Calculated properties

Q: What does r2SCAN meta-GGA give for the (110) surface of CaTe2O5 (P42/nbc)?
A: The γ$_{surf}$ is 0.6 J/m².